Crystal  Space group  Case  Theory  Remark  Result
CaPtGe  P21/c  (001) surface, 3.5 Å film  mBEEF  -  density of states within about 0.2 eV of the Fermi energy 0.365 states/eV per atom
Sc4RhGa3  -  (110)-oriented film, ca. 9 Å thick, outermost gallium exchanged for aluminum  DFT-r2SCAN  -  density of states within about 0.2 eV of the Fermi energy 0.630 states/eV per atom
(110) tetragonal Ru2Ni2Cu surface  I4/mmm, No. 139  film thickness 5.5 Å  DFT-HSE06  -  density of states within about 0.2 eV of the Fermi energy 0.507 states/eV per atom
Ir2CuZn  P4mm  -  DFT (LDA)  -  density of states within about 0.2 eV of the Fermi energy 0.758 states/eV per atom; average Fermi velocity 3.553 10⁵ m/s
(101) tetragonal Sc2Sb surface  P4/nmm, No. 129  film thickness 3.7 Å  DFT (LDA)  -  density of states within about 0.2 eV of the Fermi energy 2.107 states/eV per atom
(010) triclinic SnHgS2 surface  P-1, No. 2  film thickness 10.4 Å  r²SCAN-L  -  density of states within about 0.2 eV of the Fermi energy 0.408 states/eV per atom
cubic La6In2N  Fm-3m, No. 225  -  DFT (LDA)  -  density of states within about 0.2 eV of the Fermi energy 0.879 states/eV per atom
(100) tetragonal Cu3SbTe4 surface  I-42m, No. 121  film thickness 9.0 Å  DFT (LDA)  doubtful: the average over energy may be far from the value at the Fermi level itself, and can even change the other way  density of states within about 0.2 eV of the Fermi energy 0.676 states/eV per atom
(001) monoclinic K2NbCl2Br4 surface  C2/m, No. 12  film thickness 17.7 Å  DFT (LDA)  -  density of states within about 0.2 eV of the Fermi energy 1.090 states/eV per atom
AuAgCu2  Pmmm  -  r²SCAN+SOC  -  density of states within about 0.2 eV of the Fermi energy 0.266 states/eV per atom; average Fermi velocity 10.39 10⁵ m/s
(101) tetragonal Hf3Zn2 surface  P4/mmm, No. 123  film thickness 12.7 Å  WC  -  density of states within about 0.2 eV of the Fermi energy 0.850 states/eV per atom
(110) tetragonal Sc2AgGa surface  P4/mmm, No. 123  film thickness 9.3 Å  r²SCAN+SOC  -  density of states within about 0.2 eV of the Fermi energy 0.803 states/eV per atom
Ta3Si  I-4  (110) surface, 14.4 Å film  DFT-PBEsol  -  density of states within about 0.2 eV of the Fermi energy 0.756 states/eV per atom
(010) monoclinic Mg3Au2Zn4 surface  C2/m, No. 12  film thickness 4.3 Å  DFT-r2SCAN  -  density of states within about 0.2 eV of the Fermi energy 0.451 states/eV per atom
Sr2Pd2Bi3  -  (100)-oriented film, roughly 11 angstroms thick, using the ordered phase's crystallographic axes  TM  -  density of states within about 0.2 eV of the Fermi energy 0.314 states/eV per atom
MnRhSb  F-43m  (110) surface, 4.2 Å film  DFT-PBEsol  -  density of states within about 0.2 eV of the Fermi energy 0.746 states/eV per atom; spin polarization P close to the Fermi level -37.81 %; maximum site-projected spin moment 3.769 Bohr magnetons
(100) tetragonal Sc4CNO2 surface  I4/mmm, No. 139  film thickness 11.2 Å  DFT-HSE06  -  density of states within about 0.2 eV of the Fermi energy 0.136 states/eV per atom
V2Ru2Ga  Cmcm  (110) surface, 11.9 Å film  DFT (LDA)  -  density of states within about 0.2 eV of the Fermi energy 0.750 states/eV per atom
tetragonal Ca5Ga  P4/mmm, No. 123  -  r²SCAN+D4  -  density of states within about 0.2 eV of the Fermi energy 0.854 states/eV per atom
VW  P4/nmm  (110) surface, 8.7 Å film  DFT-HSE06  -  density of states within about 0.2 eV of the Fermi energy 0.662 states/eV per atom
(001) orthorhombic SrCaInN surface  Cmcm, No. 63  film thickness 4.9 Å  r²SCAN+SOC  doubtful  density of states within about 0.2 eV of the Fermi energy 0.389 states/eV per atom
(100) tetragonal Ti6MoCu surface  I4/mmm, No. 139  film thickness 8.6 Å  SOGGA  -  density of states within about 0.2 eV of the Fermi energy 1.059 states/eV per atom
(100) tetragonal LaRuSn3 surface  I4mm, No. 107  film thickness 4.7 Å  r²SCAN+SOC  doubtful  density of states within about 0.2 eV of the Fermi energy 0.532 states/eV per atom
Hf5AlPb2  I4/mcm  (101) surface, 4.9 Å film  DFT-HSE06  -  density of states within about 0.2 eV of the Fermi energy 0.694 states/eV per atom